{"formula": "AlRu3Ta2", "sg": "P4/mmm, #123", "xc": "TM", "calculated band gap [eV]": 0.00}